According to LDA, ScAl3AsS3 (Immm, no. 71) (remark: doubtful: the cell and its end members may not have kept one structure) has an enthalpy of mixing ΔH_mix from the I4/mmm end members Sc4AsS3 and Al4AsS3 of 101.0 meV/atom.